First-principles data

Calculations on AgIrO4 (P-1) with DFT (r2SCAN) yield a mean Bader basin volume (Ag) of 17.0 Å³, a mean Bader basin volume (Ir) of 11.3 Å³ and a mean Bader basin volume (O) of 11.7 Å³.
Calculations on BaPbP2O7 (Pnma) with DFT (r2SCAN) yield a mean Bader basin volume (Ba) of 24.0 Å³, a mean Bader basin volume (Pb) of 21.5 Å³, a mean Bader basin volume (P) of 2.9 Å³ and a mean Bader basin volume (O) of 16.5 Å³.
Calculations on CrGeS3 (R-3) with r2SCAN+rVV10 yield a mean Bader basin volume (Cr) of 10.0 Å³, a mean Bader basin volume (Ge) of 13.9 Å³ and a mean Bader basin volume (S) of 24.3 Å³.
Calculations on La2CoPt3Si4 (P-4m2) with DFT (r2SCAN) yield a mean Bader basin volume (La) of 19.9 Å³, a mean Bader basin volume (Co) of 14.4 Å³, a mean Bader basin volume (Pt) of 23.8 Å³ and a mean Bader basin volume (Si) of 13.2 Å³.
Calculations on C22H24Eu2O16 (P-1) with r2SCAN+rVV10 yield a mean Bader basin volume (Eu) of 14.4 Å³, a mean Bader basin volume (H) of 5.0 Å³, a mean Bader basin volume (C) of 8.8 Å³ and a mean Bader basin volume (O) of 15.8 Å³.
Calculations on Mg14CrSb (P-6m2) with DFT (r2SCAN) yield a mean Bader basin volume (Mg) of 13.2 Å³, a mean Bader basin volume (Cr) of 55.7 Å³ and a mean Bader basin volume (Sb) of 50.3 Å³.
Calculations on Rb2KRuOF5 (I4mm) with DFT (r2SCAN) yield a mean Bader basin volume (Rb) of 26.9 Å³, a mean Bader basin volume (K) of 17.2 Å³, a mean Bader basin volume (Ru) of 11.0 Å³, a mean Bader basin volume (O) of 17.0 Å³ and a mean Bader basin volume (F) of 15.8 Å³.
Calculations on YIrBi (F-43m) with r2SCAN+rVV10 yield a mean Bader basin volume (Y) of 15.6 Å³, a mean Bader basin volume (Ir) of 28.1 Å³ and a mean Bader basin volume (Bi) of 29.2 Å³.
Calculations on C16H20O (P21) with r2SCAN+rVV10 yield a mean Bader basin volume (C) of 9.9 Å³, a mean Bader basin volume (H) of 6.6 Å³ and a mean Bader basin volume (O) of 15.5 Å³.
With r2SCAN+rVV10, we obtain for Ho(OH)2Cl (P21/m) a mean Bader basin volume (Ho) of 13.0 Å³, a mean Bader basin volume (O) of 12.7 Å³, a mean Bader basin volume (H) of 2.1 Å³ and a mean Bader basin volume (Cl) of 26.0 Å³.
With DFT (r2SCAN), we obtain for Y2PtSn2 (C2/m) a mean Bader basin volume (Y) of 17.0 Å³, a mean Bader basin volume (Pt) of 28.5 Å³ and a mean Bader basin volume (Sn) of 29.5 Å³.
With DFT (r2SCAN), we obtain for Ba2Pd6AlAs (R-3m) a mean Bader basin volume (Ba) of 26.8 Å³, a mean Bader basin volume (Pd) of 23.2 Å³, a mean Bader basin volume (Al) of 7.8 Å³ and a mean Bader basin volume (As) of 18.6 Å³.
Calculations on InGa2Cl7 (Pna21) with r2SCAN+rVV10 yield a mean Bader basin volume (In) of 30.4 Å³, a mean Bader basin volume (Ga) of 10.8 Å³ and a mean Bader basin volume (Cl) of 31.3 Å³.
Calculations on CaYCuAu (Amm2) with DFT (r2SCAN) yield a mean Bader basin volume (Ca) of 14.3 Å³, a mean Bader basin volume (Y) of 18.5 Å³, a mean Bader basin volume (Cu) of 26.8 Å³ and a mean Bader basin volume (Au) of 34.0 Å³.
With r2SCAN+rVV10, we obtain for C12H16Cl4CuN2 (C2/c) a mean Bader basin volume (N) of 13.1 Å³, a mean Bader basin volume (H) of 5.7 Å³, a mean Bader basin volume (Cu) of 12.8 Å³, a mean Bader basin volume (C) of 10.3 Å³ and a mean Bader basin volume (Cl) of 32.5 Å³.
Calculations on CaMg3Pt2 (C2/m) with DFT (r2SCAN) yield a mean Bader basin volume (Ca) of 15.1 Å³, a mean Bader basin volume (Mg) of 7.0 Å³ and a mean Bader basin volume (Pt) of 43.8 Å³.